- GaRh5S8 (F-43m): r2SCAN meta-GGA NN Rh–S separation 2.32 Å, NN Ga–S separation 2.33 Å
- tetragonal AuCrY$_2$C (P4/mmm, no. 123): r2SCAN meta-GGA NN Cr–C separation 1.94 Å, NN Y–C separation 2.49 Å, NN Y–Au separation 3.16 Å
- tetragonal RhNi$_2$MnN (P4/mmm, no. 123): r2SCAN meta-GGA NN Ni–N separation 1.88 Å, NN Mn–N separation 1.95 Å, NN Mn–Rh separation 2.66 Å
- monoclinic C$_9$H$_8$O (P2$_1$/c, no. 14): r2SCAN+rVV10 NN C–H separation 1.08 Å, NN C–O separation 1.22 Å, d$_{NN}$(C–C) 1.35 Å
- tetragonal RuRb$_2$Br$_2$Cl$_4$ (I4/mmm, no. 139): r2SCAN+rVV10 NN Ru–Cl separation 2.33 Å, NN Ru–Br separation 2.50 Å, NN Rb–Br separation 3.53 Å
- tetragonal SnZr$_2$SiTe$_2$ (P$\bar{4}$m2, no. 115): r2SCAN meta-GGA NN Sn–Si separation 2.79 Å, NN Zr–Sn separation 2.97 Å, NN Zr–Te separation 3.00 Å
- orthorhombic AlGa$_5$Mn$_6$ (Cmmm, no. 65): r2SCAN meta-GGA NN Mn–Ga separation 2.67 Å, NN Mn–Al separation 2.68 Å
- hexagonal Ni$_2$La$_2$SbP (P$\bar{6}$m2, no. 187): r2SCAN meta-GGA NN Ni–P separation 2.43 Å, NN Ni–Sb separation 2.43 Å, NN La–Ni separation 3.12 Å
- triclinic Ag$_3$Cr(NH$_3$)$_6$(CN)$_6$·2H$_2$O (P$\bar{1}$, no. 2): r2SCAN+rVV10 NN O–H separation 0.97 Å, NN N–H separation 1.02 Å, NN C–N separation 1.16 Å, NN Ag–C separation 2.04 Å, NN Cr–N separation 2.07 Å
- orthorhombic Sn$_4$Sb$_2$AsSe (Fmm2, no. 42): r2SCAN+rVV10 NN Sn–Se separation 2.77 Å, NN Sn–As separation 2.80 Å, NN Sn–Sb separation 2.97 Å
- monoclinic YLa$_2$K$_3$S$_6$ (C2/m, no. 12): r2SCAN+rVV10 NN Y–S separation 2.78 Å, NN La–S separation 2.89 Å, NN K–S separation 3.18 Å
- hexagonal CrK$_6$P$_4$ (P6$_3$mc, no. 186): r2SCAN+rVV10 NN Cr–P separation 2.19 Å, NN K–P separation 3.20 Å
- ScHf3S6 (C2/m): r2SCAN meta-GGA NN Hf–S separation 2.53 Å, NN Sc–S separation 2.57 Å
- trigonal Ga$_2$HgRbI$_8$ (P$\bar{3}$, no. 147): r2SCAN+rVV10 NN Ga–I separation 2.55 Å, NN Hg–I separation 3.22 Å, NN Rb–I separation 4.20 Å
- Sc6AsP2Se3 (C2/m): r2SCAN meta-GGA NN Sc–P separation 2.60 Å, NN Sc–As separation 2.67 Å, NN Sc–Se separation 2.75 Å
- triclinic Hg$_2$CuKBr$_6$ (P1, no. 1): r2SCAN+rVV10 NN Cu–Br separation 2.33 Å, NN Hg–Br separation 2.48 Å, NN K–Br separation 3.17 Å
- tetragonal OsFr$_4$O$_4$ (I4/m, no. 87): r2SCAN+rVV10 NN Os–O separation 1.90 Å, NN Fr–O separation 2.87 Å
- tetragonal FeMgSc$_2$C (P4/mmm, no. 123): r2SCAN meta-GGA NN Fe–C separation 1.87 Å, NN Sc–C separation 2.33 Å, NN Sc–Mg separation 2.99 Å
- orthorhombic InSr$_2$ (Pnma, no. 62): r2SCAN meta-GGA NN Sr–In separation 3.42 Å
- NbRhAl2 (P4/mmm): r2SCAN meta-GGA NN Rh–Al separation 2.56 Å, NN Nb–Al separation 2.86 Å
- TlHgUCl6 (P-31c): r2SCAN+rVV10 NN U–Cl separation 2.54 Å, NN Tl–Cl separation 3.24 Å, NN Hg–Cl separation 3.31 Å
- monoclinic PtN$_4$H$_6$O$_4$ (C2/m, no. 12): r2SCAN+rVV10 NN N–H separation 1.02 Å, NN O–N separation 1.24 Å, NN Pt–N separation 2.01 Å
- rhombohedral RhAuS$_2$ (R$\bar{3}$m, no. 166): r2SCAN meta-GGA NN Au–S separation 2.30 Å, NN Rh–S separation 2.37 Å
- MgAg4Au (C2/m): r2SCAN meta-GGA d$_{NN}$(Ag–Ag) 2.86 Å, NN Mg–Au separation 2.88 Å